Computed values

Crystal, Case, Method, Remark, Result
hydrolysis of the Si–O bond in the SiO₂ cluster model Si(OSiH₃)₂F-OSiH₃ by H2O in aqueous solution, "microsolvated by 3 additional waters, in pure water, associative channel", PBE0-D3(BJ)/SMD//B3LYP-D4, this method missed its lab check, "Gibbs energy barrier at 25 °C (largest rise from the reactants or any minimum reached first) 62.0 kJ/mol; log10 of the Eyring rate per bond in s⁻¹ (25 °C, in pure water) 1.9"
Si–C bond cleavage by aqueous OH⁻ in the low-k organosilicate cluster model SiF₃-CH₃, "microsolvated by 4 extra waters, 1 mol/L etchant, associative route, not the most favorable path found", LC-ωPBE-D3(BJ)/SMD//B3LYP-D4, this method missed its lab check, Gibbs energy barrier at 25 °C (largest rise from the reactants or any minimum reached first) 133.9 kJ/mol
H₃PO₄-mediated Si–N bond cleavage in the Si(NH₂)₂(OH)-N(SiH₃)₂ cluster model of SiN_x in water, "associative attack at 1 molar etchant, with 3 more water molecules included explicitly", r²SCAN-D4/SMD//B3LYP-D4, "this method missed its lab check; probably overstates the barrier, as another protonated group would leave first; ωB97M-V's Si-N barriers are far below those from measured etch rates", "Gibbs energy barrier at 25 °C (largest rise from the reactants or any minimum reached first, even off the path) 49.3 kJ/mol; log10 of the Eyring rate per bond in s⁻¹ (25 °C, 1 mol/L of etchant) 4.2"
Si-N bond breaking by aqueous N(CH₃)₄⁺/OH⁻ etchant in the Si nitride model cluster Si(NH₂)₃-NH₂, "3 additional explicit water molecules, 1 M preassociated etchant, associative pathway", LC-ωPBE-D3(BJ)/SMD//B3LYP-D4, this method missed its lab check; ωB97M-V's Si-N barriers are far below those from measured etch rates, "Gibbs energy barrier at 25 °C (largest rise from the reactants or any minimum reached first) 71.3 kJ/mol; log10 of the Eyring rate per bond in s⁻¹ (25 °C, 1 mol/L of preassociated etchant) 0.3"
"the aqueous cleavage of the Si-O bond of Si-OH at a corner of the cage Si4O6, whose other corners bear H (a cluster model of SiO2) by H3PO4", "3 further explicit waters, etchant at 1 mol/L, an alternative to the lowest path found, associative path", ωB97M-V/SMD//B3LYP-D4, this method missed its lab check, Gibbs energy barrier at 25 °C (largest rise from the reactants or any minimum reached first) 52.8 kJ/mol
the aqueous cleavage of the Si-C bond of Si(CH2SiH3)2F-CH2SiH3 (a cluster model of SiC or SiCO) by HF2⁻, "3 further explicit waters, etchant at 1 mol/L, direct path with no adduct", ωB97M-V/C-PCM//B3LYP-D4, "this method missed its lab check; B3LYP-D4 and ωB97M-V disagree, so the saddle may be misplaced", "Gibbs energy barrier at 25 °C (largest rise from the reactants or any minimum reached first) 166.0 kJ/mol; log10 of the Eyring rate per bond in s⁻¹ (25 °C, 1 mol/L of etchant) -16.3"
HF₂⁻ attack on a Ge(OH)₃-OGe(OH)₃ cluster representing GeO₂ with Ge–O bond rupture in aqueous medium, "associative attack at 1 molar etchant, with 3 more water molecules included explicitly", ωB97M-V/SMD//B3LYP-D4, this method missed its lab check, "Gibbs energy barrier at 25 °C (largest rise from the reactants or any minimum reached first) 21.7 kJ/mol; log10 of the Eyring rate per bond in s⁻¹ (25 °C, 1 mol/L of etchant) 9.0; log10 of the second-order Eyring rate constant per bond in L mol⁻¹ s⁻¹ (25 °C, dilute limit) 9.5"
oxidation of the Si–Si bond in the silicon cluster model Si(SiH₃)(OH)F-SiH₃ by HO₂⁻ in aqueous solution, "microsolvated by 3 additional H2O, c(etchant) = 1 mol/L, oxidation in multiple steps", LC-ωPBE-D3(BJ)/SMD//B3LYP-D4, this method missed its lab check, "Gibbs energy barrier at 25 °C (largest rise from the reactants or any minimum reached first) 44.1 kJ/mol; log10 of the Eyring rate per bond in s⁻¹ (25 °C, 1 mol/L of etchant) 5.1"
aqueous Si-O scission with the HF/H₃O⁺ pair as the etchant (SiF₃-OSiH₃ cluster for SiO₂), "3 additional explicit water molecules, 1 M preassociated etchant, associative pathway", r²SCAN-D4/SMD//B3LYP-D4, this method missed its lab check, "Gibbs energy barrier at 25 °C (largest rise from the reactants or any minimum reached first) 45.7 kJ/mol; log10 of the Eyring rate per bond in s⁻¹ (25 °C, 1 mol/L of preassociated etchant) 4.8"
aqueous Si-O scission with the HF/H₃O⁺ pair as the etchant (Si(OSiH₃)₃-OH cluster for SiO₂), "associative mechanism, not the lowest pathway located, 3 additional explicit waters, preformed etchant complex at 1 mol/L", ωB97M-V/SMD//B3LYP-D4, this method missed its lab check, Gibbs energy barrier at 25 °C (largest rise from the reactants or any minimum reached first) 75.2 kJ/mol
aqueous cleavage of the Si-O bond of Si(CH3)3-OSiH3 (a cluster model of a low-k organosilicate) by water (helped by NH4⁺), "3 additional explicit water molecules, 1 M etchant, direct pathway without adduct formation", PBE0-D3(BJ)/SMD//B3LYP-D4, this method missed its lab check, "Gibbs energy barrier at 25 °C (largest rise from the reactants or any minimum reached first) 120.1 kJ/mol; log10 of the Eyring rate per bond in s⁻¹ (25 °C, 1 mol/L of etchant) -8.2"
aqueous cleavage of the Si-N bond of Si(OPO(OH)2)(OH)2-NHSiH3 (a cluster model of nitride in phosphoric acid) by HF2⁻, "associative attack at 1 molar etchant, with 3 more water molecules included explicitly", PBE0-D3(BJ)/SMD//B3LYP-D4, this method missed its lab check; ωB97M-V's Si-N barriers are far below those from measured etch rates, "Gibbs energy barrier at 25 °C (largest rise from the reactants or any minimum reached first) 31.8 kJ/mol; log10 of the Eyring rate per bond in s⁻¹ (25 °C, 1 mol/L of etchant) 7.2"
the aqueous oxidation of the Si-H bond of Si(OSiH3)3-H (a cluster model of silicon's native oxide) by H2O2 with HF, "3 further explicit waters, etchant at 1 mol/L, its parts already together, multistep oxidation", LC-ωPBE-D3(BJ)/SMD//B3LYP-D4, this method missed its lab check, "Gibbs energy barrier at 25 °C (largest rise from the reactants or any minimum reached first) 142.8 kJ/mol; log10 of the Eyring rate per bond in s⁻¹ (25 °C, 1 mol/L of preassociated etchant) -12.2"
OH⁻-induced Si–N bond scission at the Si(OH)₂-NH unit of the silicon nitride model ring Si(OH)₂NH(SiH₂NH) in water, "1 M etchant, 3 more waters treated explicitly, direct channel with no intermediate adduct, distinct from the lowest-lying path found", ωB97M-V/C-PCM//B3LYP-D4, this method missed its lab check; ωB97M-V's Si-N barriers are far below those from measured etch rates, Gibbs energy barrier at 25 °C (largest rise from the reactants or any minimum reached first) 56.7 kJ/mol
oxidation of the Ge–Si bond in the SiGe cluster model GeH₂(SiH₃)-SiH₃ by HO₂⁻ in water, "1 further explicit water, etchant at 1 mol/L, multistep oxidation", DLPNO-CCSD(T)/CBS//B3LYP-D4 plus ωB97M-V/SMD solvation, "this method missed its lab check; with so few waters the separated reactants lie too high, so the etchant seems too reactive; ωB97M-V's barriers for Ge and SiGe are far above those from measured etch rates", "Gibbs energy barrier at 25 °C (largest rise from the reactants or any minimum reached first) 32.0 kJ/mol; log10 of the Eyring rate per bond in s⁻¹ (25 °C, 1 mol/L of etchant) 7.2"
Si-N bond breaking by HF(aq) in SiCN modeled as a Si(CH₃)(OH)₂-NHSiH₃ cluster, "associative attack at 1 molar etchant, with 3 more water molecules included explicitly", ωB97M-V/SMD//B3LYP-D4, this method missed its lab check; ωB97M-V's Si-N barriers are far below those from measured etch rates, "Gibbs energy barrier at 25 °C (largest rise from the reactants or any minimum reached first) 49.1 kJ/mol; log10 of the Eyring rate per bond in s⁻¹ (25 °C, 1 mol/L of etchant) 4.2; log10 of the second-order Eyring rate constant per bond in L mol⁻¹ s⁻¹ (25 °C, dilute limit) 4.2"
aqueous Si-O scission with the H₃PO₄/H₃O⁺ pair as the etchant (Si(OH)F₂-OSiH₃ cluster for SiO₂), "3 additional explicit water molecules, 1 M preassociated etchant, associative pathway", LC-ωPBE-D3(BJ)/SMD//B3LYP-D4, this method missed its lab check, "Gibbs energy barrier at 25 °C (largest rise from the reactants or any minimum reached first) 55.8 kJ/mol; log10 of the Eyring rate per bond in s⁻¹ (25 °C, 1 mol/L of preassociated etchant) 3.0"
HF₂⁻ attack on a Si(OH)₃-OSi(OH)₃ cluster representing SiO₂ with Si–O bond rupture in aqueous medium, "associative attack at 1 molar etchant, with 4 more water molecules included explicitly", PBE0-D3(BJ)/SMD//B3LYP-D4, this method missed its lab check, "Gibbs energy barrier at 25 °C (largest rise from the reactants or any minimum reached first) 49.0 kJ/mol; log10 of the Eyring rate per bond in s⁻¹ (25 °C, 1 mol/L of etchant) 4.2"
scission of the germanium–oxygen bond in GeF₃-OSiH₃ (a molecular model for the oxide of SiGe) by HF in water, "extra explicit H2O: 3, etchant: 1 M, path: second alternative to the lowest found, mechanism: associative", ωB97M-V/SMD//B3LYP-D4, "this method missed its lab check; rough, as a constrained structure stands in for a saddle", Gibbs energy barrier at 25 °C (largest rise from the reactants or any minimum reached first) 44.6 kJ/mol
neutral aqueous hydrolysis of SiH₃-F at the Si–F bond, "microsolvated by 3 additional waters, in pure water, associative channel", DLPNO-CCSD(T)/CBS//B3LYP-D4 plus ωB97M-V/SMD solvation, this method missed its lab check, "Gibbs energy barrier at 25 °C (largest rise from the reactants or any minimum reached first) 79.7 kJ/mol; log10 of the Eyring rate per bond in s⁻¹ (25 °C, in pure water) -1.2"
"the aqueous cleavage of the Si-C bond of Si(OH)3-CH2NH2 (a cluster model of a low-k film, as made or after a plasma) by acid hydrolysis with H3O⁺", "3 further explicit waters, etchant at 1 mol/L, an alternative to the lowest path found, associative path", r²SCAN-D4/SMD//B3LYP-D4, this method missed its lab check, Gibbs energy barrier at 25 °C (largest rise from the reactants or any minimum reached first) 154.9 kJ/mol
hydrolytic Si–O scission aided by H₃PO₄(aq) in the Si(CH₃)₂(OH)-OSiH₃ cluster representing a low-k SiCOH dielectric, "associative attack at 1 molar etchant, with 3 more water molecules included explicitly", r²SCAN-D4/SMD//B3LYP-D4, this method missed its lab check, "Gibbs energy barrier at 25 °C (largest rise from the reactants or any minimum reached first) 94.6 kJ/mol; log10 of the Eyring rate per bond in s⁻¹ (25 °C, 1 mol/L of etchant) -3.8"
splitting of the Si–O linkage of Si(NH₂)(OH)₂-OSiH₃ (a molecular model of silicon oxynitride) by HF acting with the H₃O⁺ cation in aqueous media, "associative mechanism, not the lowest pathway located, 3 additional explicit waters, preformed etchant complex at 1 mol/L", ωB97M-V/C-PCM//B3LYP-D4, this method missed its lab check, Gibbs energy barrier at 25 °C (largest rise from the reactants or any minimum reached first) 43.4 kJ/mol
aqueous cleavage of the Si-H bond of SiH(SiH3)2-H (a cluster model of silicon) by HF with acetic acid, "3 additional explicit water molecules, 1 M preassociated etchant, associative pathway", ωB97M-V/C-PCM//B3LYP-D4, this method missed its lab check, "Gibbs energy barrier at 25 °C (largest rise from the reactants or any minimum reached first) 102.8 kJ/mol; log10 of the Eyring rate per bond in s⁻¹ (25 °C, 1 mol/L of preassociated etchant) -5.2"